When Fr₃RbBrCl₃ (Amm2) (at the lattice parameters of Fr₃KBrCl₃) is calculated with HSE06, the mean distance to the closest neighbouring atom is 3.468 angstrom and the Rb-site bond length averaged over the 6 nearest neighbours is 3.443 angstrom.

We ran r2SCAN on Pt₃Ir₂Co₅ (P3m1) (+2.25% (0001) biaxial strain, out-of-plane dimension fixed) and found that its mean distance to the closest neighbouring atom is 2.568 angstrom, its shortest Ir–neighbor distance in the first coordination shell is 2.623 angstrom and its d_max from Ir to its first coordination shell is 2.843 angstrom.

We ran HSE06 on Cu4Cd2HfSnS8 (Amm2) (+1.6% uniaxial strain along [100], other dimensions held) and found that its mean distance to the closest neighbouring atom is 2.391 angstrom, its shortest Hf–neighbor distance in the first coordination shell is 2.401 angstrom and its d_max from Hf to its first coordination shell is 2.403 angstrom.

When VIrCoSn (F-43m) (on the lattice of MnIrCoSn) is calculated with PBEsol, the mean distance to the closest neighbouring atom is 2.645 angstrom and the V-site bond length averaged over the 8 nearest neighbours is 2.645 angstrom.

We ran PBEsol on Pt₂Co₄Pd (R3m) (at the lattice parameters of Fe₂Co₄Pd) and found that its mean distance to the closest neighbouring atom is 2.437 angstrom and its Pt-site bond length averaged over the 12 nearest neighbours is 2.600 angstrom.

We ran r2SCAN on Ta₄Nb₇ (P1̄) (-1.5% (001) biaxial strain, out-of-plane dimension fixed) and found that its mean distance to the closest neighbouring atom is 2.808 angstrom, its shortest Nb–neighbor distance in the first coordination shell is 2.792 angstrom and its d_max from Nb to its first coordination shell is 2.872 angstrom.

We ran r2SCAN+D3(BJ) on NbV₃Se₆Te₂ (P3m1) (at the lattice parameters of NbZr₃Se₆Te₂) and found that its mean distance to the closest neighbouring atom is 2.632 angstrom and its V-site bond length averaged over the 6 nearest neighbours is 2.643 angstrom.

We ran HSE06 on SrPtH4 (Immm) (+1.12% shear strain between [001] and [100]) and found that its mean distance to the closest neighbouring atom is 1.812 angstrom, its shortest Sr–neighbor distance in the first coordination shell is 2.683 angstrom and its d_max from Sr to its first coordination shell is 2.749 angstrom.

We ran r2SCAN on Sc₄GeSe₃ (P2/c) (-3% (001) biaxial strain, out-of-plane dimension fixed) and found that its mean distance to the closest neighbouring atom is 2.644 angstrom, its shortest Sc–neighbor distance in the first coordination shell is 2.611 angstrom and its d_max from Sc to its first coordination shell is 2.761 angstrom.

We ran r2SCAN on Sr2Pd4ZnGe3 (P-4m2) (on the lattice of Sr2Pd4ZnSi3) and found that its mean distance to the closest neighbouring atom is 2.642 angstrom and its mean first-shell distance ⟨R⟩ for the Ge site is 2.499 angstrom.

When ordered SrInAs₀.₂₅P₀.₇₅ (Pm) (at the lattice parameters of Ba₄In₄AsP₃) is calculated with r2SCAN, the mean distance to the closest neighbouring atom is 2.834 angstrom and the mean first-shell distance ⟨R⟩ for the Sr site is 3.470 angstrom.

We ran r2SCAN+rVV10 on disilicon tritelluride (Si₂Te₃) (P3̄1m) (+2.25% shear, axes [11̄00] and [112̄0]) and found that its mean distance to the closest neighbouring atom is 2.532 angstrom, its shortest Si–neighbor distance in the first coordination shell is 2.286 angstrom and its d_max from Si to its first coordination shell is 2.866 angstrom.